DFT results

DFT (r2SCAN) gives Ag2PdF5 (C2/c) a formation energy per atom of -1.4 eV atom⁻¹.
DFT (r2SCAN) gives LiCd2InS4 (Cm) a formation energy per atom of -1.0 eV atom⁻¹.
DFT (r2SCAN) gives LiSc32N32 (P-43m) (no spin) a computed band-gap energy of 0.0 eV.
RPBE gives the (0001) Ca2Hg7 surface (P-3m1) (remark: relaxed again to a volume 13% larger than its try's) an adsorption energy of atomic oxygen at the GGA-RPBE level of 1.25 eV, a ΔE_CO* (RPBE) of -0.07 eV and an O adsorption energy minus CO adsorption energy (RPBE) of 1.32 eV.